The Vac_O–Si_Hf center in orthorhombic HfO2 (space group Pca21, No. 29) (charge -3, spin 1/2, on the O site with 3 Hf at a mean 2.10 Å, about C1 symmetry, nucleus: Hf with 7 O at 2.06 to 2.26 Å, 5.48 Å from the atom with the most spin) was studied in r²SCAN on HSE06 geometries (remark: hardly checked against measurements for such a metal; the electron may be partly the host's own; the orbital term is left out, and may be large; the isotropic part lacks core polarization), where its isotropic ¹⁷⁷Hf hyperfine coupling a equals 19.9 MHz and its axial ¹⁷⁷Hf hyperfine coupling b (A∥ = a + 2b) equals 0.64 MHz.